Calculated properties

## aqueous cleavage of the Si-C bond of SiF3-C6H5 (a cluster model of a low-k film, as made or after a plasma) by F⁻, 1 M etchant, 3 more waters treated explicitly, associative channel
ωB97M-V/SMD//B3LYP-D4 results
remark: this method missed its lab check; the change with temperature is unreliable
ΔG‡ at 80 °C (maximum rise in G from the reactants or any prior minimum): 119.1 kJ mol⁻¹
log10 of the reaction rate per bond in 1/s from the Eyring equation at 80 °C with 1 M etchant: -4.7